Task: estimate the r²SCAN result for interstitial Au in 4H-SiC [P63mc] (remark: the guest may have taken a host atom's site; this charge state isn't settled).
Answer: distance from the Au atom to its nearest neighbour, C (charge +3) 2.07 Å

Task: estimate the PBEsol + Boltzmann transport with a constant mean free path result for Al [Fm-3m] (r2SCAN structure) (remark: the same calculation in r2SCAN missed its lab check).
Answer: ordinary weak-field Hall coefficient at 295 K (negative if electron-like) -0.409 ×10⁻¹⁰ m³/C

Task: estimate the r²SCAN result for the recoil ejection of SiCl from the surface of initially bare Si(100), with buckled dimers (p(2×2)), then modified (added Cl: 6.8 per nm²) (kick along the outward normal to the group SiCl as a whole, which has 3 Si-Si bonds to the surface and whose Si lies 1.94 Å below the highest atom, 1.18 nm² cell at 0 K).
Answer: mean length of its Si-Si bonds to the surface (before the kick) 2.37 Å, Si-Cl bond length within the group (before the kick) 2.06 Å and total Bader charge of the group (before the kick) -0.05 e

Task: estimate the GGA-PBEsol result for the Σ97 (978)[11-2] symmetric tilt grain boundary in bcc Ta (remark: not checked against measurements; may depend on the cell's size).
Answer: work of separation 4.55 J/m²

Task: estimate the transition-state theory on r2SCAN+rVV10 (no better than guessing on published processes) result for the initial uptake of bis(ethylcyclopentadienyl)ruthenium after the inhibitor acetylacetone (enol) (100 Pa; a layer with a one-molecule gap in each cell wherever it stays) on wurtzite CoO(0001) with 5.7 bridging OH per nm² (a model of cobalt's native oxide) versus methylated amorphous SiO2 (a model of SiOCH), with 2.8 Si-CH3 and 1.4 OH per nm² (precursor partial pressure 10 Pa) (remark: this method missed its lab check on sticking probabilities; first steps on ideal surfaces, not a film's selectivity; one patch of a glass that a learned potential made; the slab may have a lower form; this approach missed its lab check on selectivity; uptake on SiOCH may be too high; uptake on oxidised Co is rough).
Answer: log10 of the uptake rate on oxidised Co over that on SiOCH (250 °C) 6.7 and log10 of the uptake rate on oxidised Co over that on SiOCH (350 °C) 5.5

Task: estimate the ωB97M-V/C-PCM//B3LYP-D4 result for aqueous-phase B–O cleavage of the borosilicate glass model B(OH)2–OSi(OH)3 by the HF/H3O⁺ combination (extra explicit H2O: 3, etchant: 1 mol/L, preassociated, mechanism: associative) (remark: this method missed its lab check).
Answer: Gibbs energy barrier at 25 °C (largest rise from the reactants or any minimum reached first) 44.9 kJ/mol and log10 of the Eyring rate per bond in s⁻¹ (25 °C, 1 mol/L of preassociated etchant) 4.9

Q: What does r2SCAN+rVV10 give for a freestanding rutile-type GeO2 (P42/mnm) nanosheet with (110) faces and a thickness of 6 cation layers (bare surfaces) (remark: not checked against measurements)?
A: The effective coordination number in cation layer 1 (counted from the surface, mean of both faces) is 5.3, the effective coordination number in cation layer 2 (counted from the surface, mean of both faces) is 6.0 and the effective coordination number in cation layer 3 (counted from the surface, mean of both faces) is 6.0.

Task: estimate the B2GP-PLYP-D3(BJ)//ωB97X-D3(BJ) result for the gas-phase ion-pair formation e⁻ + Rh(cod) → Rh⁻ + cod⁺ + e⁻ (cod: 1,5-cyclooctadiene) (remark: not checked against measurements; an atom's spin-orbit lowering may be too small).
Answer: thermochemical threshold energy at 0 K 10.67 eV